With r2SCAN, we obtain for Pd<sub>3</sub>Bi [#51] an E<sub>form</sub> of -0.2 eV per atom. With PBEsol, we obtain for scandium on the calcium site (Sc<sub>Ca</sub>) in orthorhombic calcium fluoride (1 out of 8) a net spin magnetization integrated over the cell of 1 μ_B and a max. atomic spin moment m<sub>s</sub> of 0.574 μ_B. Calculations on the (10-10) surface plane of Sc<sub>4</sub>RhPt<sub>2</sub>Zn [#166] (t<sub>film</sub> = 4.0 Å) with HSE12s yield an electronic DOS in a window of about ±0.2 eV centered on the Fermi energy of 0.488 states/eV per atom. Calculations on ordered In<sub>0.875</sub>Al<sub>0.125</sub>P<sub>0.125</sub>Sb<sub>0.875</sub> [#6] with HSE06 yield an E<sub>form</sub> of 0.0 eV per atom. With HSE06, we obtain for the (11-20) surface plane of ordered LiBa<sub>0.5</sub>Ca<sub>0.5</sub>P [#164] (t<sub>film</sub> = 6.6 Å) a surface energy per unit area of 0.8 J/m^2. Calculations on the (010) surface plane of SrMn<sub>2</sub>F<sub>6</sub> [#12] (t<sub>film</sub> = 6.1 Å) with PBEsol+DMFT (remark: not the ground state) yield a largest long-lived d-shell local moment in the paramagnetic state of 4.929 μ_B and a largest instantaneous d-shell moment m<sub>inst</sub> of 4.936 μ_B. Calculations on titanium on the scandium site (Ti<sub>Sc</sub>) in ScAgSe<sub>2</sub> [#164] (1 out of 9) with TASK yield a net spin magnetization integrated over the cell of 1 μ_B and a max. atomic spin moment m<sub>s</sub> of 0.982 μ_B. With r2SCAN, we obtain for the (010) surface of LaZnAl [Pnma] (9.3 Å film) an electronic DOS in a window of about ±0.2 eV centered on the Fermi energy of 0.535 states/eV per atom. Calculations on the neutral lithium interstitial (Li<sub>i</sub>) in ordered Cs<sub>1.5</sub>Na<sub>1.5</sub>As [#166] (32-site supercell) with r2SCAN yield a maximum displacement of a host atom from its unrelaxed position of 1.005 Å. With r2SCAN, we obtain for the Rb2RuCl5Br (100) surface [#107] (14.1 Å film) a CBM depth below vacuum of 5.9 eV. Calculations on LaScAl<sub>2</sub> [#225] with HSE12 yield an electronic DOS in a window of about ±0.4 eV centered on the Fermi energy of 0.299 states/eV per atom. Calculations on hafnium on the zirconium site (Hf<sub>Zr</sub>) (13-fold site) in Zr<sub>6</sub>CoSn<sub>2</sub> [#189] (1 out of 18) with r²SCAN+SOC yield an electronic DOS in a window of about ±0.4 eV centered on the Fermi energy of 0.955 states/eV per atom. Calculations on Co<sub>6</sub>Ni<sub>4</sub>ZnSi<sub>19</sub> [#5] with PBEsol yield an electronic DOS in a window of about ±0.4 eV centered on the Fermi energy of 0.279 states/eV per atom. Calculations on MgYAg [#189] with HSE06 yield an electronic DOS in a window of about ±0.4 eV centered on the Fermi energy of 0.668 states/eV per atom. Measurements on undoped SnS2 (hexagonal, P-3m1) find a band gap of 2.3 eV. Calculations on Re substituting for Sn in berndtite (SnS2) [P-3m1] (1 in 9) with DD-RSH-CAM yield a computed width of the largest electronic gap close to E<sub>F</sub> of 1.833 eV, a computed HOMO-LUMO gap of 1.833 eV, a net spin magnetization integrated over the cell of 3 μ_B and a max. atomic spin moment m<sub>s</sub> of 2.533 μ_B. Calculations on the (10-10) surface plane of Ta<sub>2</sub>NiAl<sub>3</sub> [#194] (t<sub>film</sub> = 4.4 Å) with PBEsol yield a surface energy per unit area of 2.4 J/m^2. With TM, we obtain for iridium on the silicon site (Ir<sub>Si</sub>) in C54 titanium disilicide [#70] (1 out of 24) (remark: doubtful: it includes the strain energy of another functional's geometry) an energy of substitution of 1.3 eV. Calculations on the (10-10) surface of NbW2 [P-3m1] (7.8 Å film) with r2SCAN yield a surface energy per unit area of 3.6 J/m^2. Calculations on neutral antisite aluminum on the silver sublattice (Al<sub>Ag</sub>) in Mg<sub>3</sub>Ag<sub>2</sub>Al<sub>7</sub> [#166] (48-site supercell) with HSE06 yield an electronic DOS in a window of about ±0.4 eV centered on the Fermi energy of 0.291 states/eV per atom. With MACE-MPA-0 (machine-learned potential), we obtain for Fe<sub>4</sub>Co<sub>3</sub> [#166] (remark: without LO-TO splitting) a highest Γ-point phonon frequency of 258 cm-1. With HSEsol, we obtain for ruthenium on the hafnium site (Ru<sub>Hf</sub>) in Hf<sub>2</sub>Si (dihafnium silicide) [#140] (1 out of 16) an electronic DOS in a window of about ±0.4 eV centered on the Fermi energy of 0.371 states/eV per atom. Calculations on a two-dimensional (2D) nanosheet of HfPtS<sub>4</sub> [#12] (layer number N = 1) with MS-B86bl yield an ionisation energy of 6.2 eV. With HSEsol, we obtain for the (10-10) surface plane of Hf<sub>2</sub>Mn<sub>3</sub>Ga [#194] (t<sub>film</sub> = 4.2 Å) (remark: doubtful: it includes the strain energy of another functional's geometry) a surface energy per unit area of 0.7 J/m^2. Calculations on TiNi<sub>2</sub>Ga [#123] with r2SCAN yield an electronic DOS in a window of about ±0.4 eV centered on the Fermi energy of 0.719 states/eV per atom. With TASK, we obtain for scheelite-type hafnium germanate a computed width of the largest electronic gap close to E<sub>F</sub> of 5.814 eV and a computed HOMO-LUMO gap of 5.814 eV. With r2SCAN, we obtain for tellurium on the indium site (Te<sub>In</sub>) in InS (indium monosulfide) [#58] (1 out of 16) an a-axis length of 4.614 Å, a cell parameter along the b axis of 10.72 Å, a c-axis length of 4.057 Å, an average distance from the impurity site to the 4 nearest atoms of 2.830 Å and a relative change in mean atomic volume of 1.032 %. Calculations on gallium on the zinc site (Ga<sub>Zn</sub>) in Ti<sub>3</sub>Zn<sub>2</sub>O [#213] (1 out of 8) with HSE06 yield an energy of substitution of -0.9 eV. With r²SCAN+rVV10, we obtain for the (001) surface of HfFeGe [P4/nmm] (12.4 Å film) a computed VBM–CBM gap of 0.0 eV. Calculations on a neutral Sn-on-Te antisite (7-fold site) in PdSnTe4 [P2/m] (24-atom cell) with PBEsol yield an electronic DOS in a window of about ±0.4 eV centered on the Fermi energy of 0.437 states/eV per atom. Calculations on the (100) surface plane of ordered ZrIn<sub>0.5</sub>Al<sub>0.5</sub> [#119] (t<sub>film</sub> = 8.3 Å) with r2SCAN yield a surface energy per unit area of 1.7 J/m^2. Measurements on bulk In2S3 (β, I41/amd) find a smallest direct gap of 2.0 eV (300 K, optical). With r²SCAN+D3(BJ)-ATM, we obtain for the (010) surface plane of In<sub>2</sub>S<sub>3</sub> (indium sulfide) [#70] (t<sub>film</sub> = 10.7 Å) a computed direct band gap of 1.399 eV. With PBEsol, we obtain for the (110) surface plane of MnFe<sub>2</sub>CoPt<sub>2</sub> [#99] (t<sub>film</sub> = 7.4 Å) a net spin moment of 1.5 μ_B/atom.